Formula & Space group & Method & Result & experiment \\
\hline
BaSrAuZn & R3m & HSE & cell volume per atom 38.2 Å³/atom & - \\
palladium silicide & P-62m & SCAN+rVV10 & calculated bandgap 0.00 eV & band gap 0 eV (a metal, no gap) \\